DFT results

Formula; Space group; System; Functional; Remark; Average volume per atom [Å³/atom]
CSe2; Cmce; -; DFT (LDA); doubtful: it relaxed to a cell whose proportions differ from the given one's by over 8%; 24.5
tetragonal perovskite HfSrO3; -; uniaxial [110] strain of -1.5%; DFT-PBEsol; -; 13.3